DFT (r2SCAN) gives Pd at the Σ7 (0001) twist grain boundary in hcp Ru (one solute per 1.33 nm² of GB, occupying the Ru site that is most compressed) (remark: this method missed its lab check) an E$_{seg}$ relative to a substitutional site in bulk Ru (negative if bound) of -0.01 eV.

DFT-PBEsol predicts that Mn at the Ru/Ti coincidence interface (Ru(0001) ∥ Ti(0001)) (1.01 nm² of interface per solute atom, supercell with 16:13 surface cells, rotation angle 13.9°, in-plane strains in Ti of 2.2% and 2.2%) (remark: not checked against measurements; an idealized interface, with no sites tried inside the Ti) has a ΔE$_{seg}$ for the most stable segregation site, bulk Ru substitutional reference (negative = attractive) of -0.04 eV.

DFT (r2SCAN) gives In at the coincidence interface of Ru(0001) with β-Si3N4(0001) (substituting on the most open Ru site, one solute atom per 1.58 nm², matched at 25:3 surface cells, rotated by 30°, Si3N4 strained by 2.6% and 2.6%) (remark: not checked against measurements; an idealized interface, with no sites tried inside the Si3N4) an E$_{seg}$ relative to a substitutional site in bulk Ru (negative if bound) of -1.43 eV.

DFT (r2SCAN) gives Ni-segregated Ru(0001)/3C-SiC(111) coincidence interface, Si-terminated (most open Ru site, solute density 1/0.76 nm⁻², coincidence cell 4:3, twist 30°, ε(SiC) = 1.4%, 1.4%) (remark: not checked against measurements; an idealized interface, with no sites tried inside the SiC) an E$_{seg}$ relative to a substitutional site in bulk Ru (negative if bound) of -0.19 eV.

DFT (r2SCAN) gives Nb at the Ru(0001)/bcc Ta(110) coincidence interface (solute at the most open Ru position (substitutional), 0.76 nm² per solute, 6:5 matched surface cells, 19.5° in-plane twist, 0.2% and -1.8% strain on Ta) (remark: not checked against measurements; an idealized interface, with no sites tried inside the Ta) an E$_{seg}$ relative to a substitutional site in bulk Ru (negative if bound) of 0.24 eV.

DFT (r2SCAN) predicts that Mg-segregated Ru(0001)/α-quartz SiO$_{2}$(0001) coincidence interface, O-terminated (preferred interstitial site, one solute in every 0.82 nm², 13:4 surface cells coincident, 13.9° twist, SiO$_{2}$ lattice strained by -0.9% and -0.9%) (remark: not checked against measurements; an idealized interface, with no sites tried inside the SiO2; an atom of the other material was displaced) has an E$_{seg}$ relative to a substitutional site in bulk Ru (negative if bound) of -4.61 eV.

DFT (r2SCAN) predicts that interfacial Ge at coincident Ru(0001)/TaN(0001) (WC type, Ta-terminated) (most open Ru site, solute density 1/1.01 nm⁻², coincidence cell 16:13, twist 13.9°, ε(TaN) = 2.2%, 2.2%) (remark: not checked against measurements; an idealized interface, with no sites tried inside the TaN) has an E$_{seg}$ relative to a substitutional site in bulk Ru (negative if bound) of -0.49 eV.